DFT results

We ran HSE (33% exact exchange) defect energies with mass action on beryllium-doped CuAlS2 with a dopant concentration of 10^19.58 cm⁻³, grown at 720 °C with anion and copper shares of 1 and 0.95 respectively and found that its log10 of the holes per cm³ is 16.42, its log10 of the compensating charge per cm³ is 18.99 and its supersaturation is -0.0554 eV.